First-principles data

MoCl5 adsorbed on amorphous SiO2 with 4.1 F per nm² (1.45 nm² cell) was studied in transition-state theory on HSE06-D3(BJ)//r²SCAN+rVV10 (remark: not checked against measurements; one patch of a glass that a learned potential made; the slab has a lower form), where its activation energy of non-dissociative desorption at 250 °C (Arrhenius) equals 0.77 eV, its log10 of the rate coefficient for molecular desorption in s⁻¹ at 150 °C equals 8.0, its log10 of the rate coefficient for molecular desorption in s⁻¹ at 250 °C equals 9.7, its log10 of the rate coefficient for molecular desorption in s⁻¹ at 350 °C equals 10.9 and its log10 of the rate coefficient for molecular desorption in s⁻¹ at 450 °C equals 11.8.